Au2ScGaS4 in #164 was studied in r²SCAN+D3(BJ), where its volume equals 21.0 Å³ per atom.